β-Si3N4, missing N atom complexed with a Mg atom occupying a Si lattice site (V_{N}–Mg_{Si}), charge 0, spin 1/2, on the N site with 3 Si at a mean 1.73 Å, about Cs symmetry, nucleus: N with 3 Si at 1.69 to 1.75 Å, 1.69 Å from the atom with the most spin
functional: hybrid DFT (HSE06)
remark: this charge is never the stable one
¹⁴N isotropic hyperfine coupling constant: 18.1 MHz
nitrogen-14 anisotropic hyperfine parameter (A∥ − a)/2: 3.31 MHz
¹⁴N NQCC: -2.03 MHz
η: 0.14
atomic spin population (Voronoi partitioning): 0.065 electrons
local s-channel spin population (PAW-sphere projection): 0.007 electrons